First-principles data

pyrolusite (manganese dioxide) was studied in HSE06, on the structure from r2SCAN+U, where its ε∞ (HSE06) equals 8.50.
NbTi2Zr2Sr5N10 (P4) (wavelength: 1550, thickness: 10) was studied in r2SCAN+rVV10, where its a* (CIE 1976 L*a*b*) equals 1, its colour coordinate b* equals -9, its C*ab equals 9, its integrated solar absorptance A_sol of an optically flat surface equals 77 %, its T_vis (daylight, 10 nm thick film) equals 86 % and its bandwidth of hyperbolic dispersion equals 0.42 eV.
HgV2O6 (mercury(II) metavanadate) (Pbcn) was studied in r2SCAN+D4, where its net magnetic moment μ equals 0.00 Bohr magnetons per atom.
CrSrF5 (C2/c) (temperature: 300) was studied in HSE06 hybrid DFT (remark: without scattering by spins), where its highest principal lattice thermal conductivity at 300 K from the Peierls–Boltzmann equation with the HSE06 hybrid functional equals 3.25 W/mK, its mean lattice contribution to the thermal conductivity at 300 K with all elements monoisotopic (Boltzmann equation, HSE06) equals 2.73 W/mK, its lattice thermal conductivity κa at 300 K (Boltzmann transport, HSE06 hybrid functional) equals 3.25 W/mK, its lattice thermal conductivity along the b axis at 300 K from the Boltzmann transport equation with HSE06 equals 1.90 W/mK and its lattice thermal conductivity along the c axis at 300 K (BTE, HSE06) equals 3.07 W/mK.